r²SCAN ΔSCF on r²SCAN+rVV10 geometries gives a surface Mo atom (bonded to 2 O, H and 10 Mo; 1.1 Å below the adsorbate-free surface's top heavy atom) beside reacted HF (split into F (on Mo) and H (on Mo)) on (110) surface of molybdenum with a 2×1 superstructure of oxygen in threefold hollows at half-monolayer coverage (coverage 0.89 per nm²) (remark: its lab check passed, but had no case like this; other products may be lower) a binding energy of the Mo 3d5/2 photoemission line (zero at the Fermi level, calibrated using one measured line) of 228.33 eV, a binding energy offset of the molybdenum 3d5/2 photoemission peak from the substrate's own peak of 0.44 eV, an initial-state contribution to the Mo 3d5/2 core-level shift relative to the substrate peak of 0.53 eV and a relaxation contribution to the Mo 3d5/2 chemical shift with respect to the substrate peak of -0.09 eV.